Simulation summary

Task: estimate the r2SCAN+rVV10 result for PH3 adsorbed on a-HfO2 with an OH site density of 6.7 sites/nm² (1.19 nm² cell) (remark: one patch of a glass that a learned potential made).
Answer: shortest distance from the molecule's P to the surface's Hf 2.98 Å and net Bader charge of the adsorbed molecule 0.05 e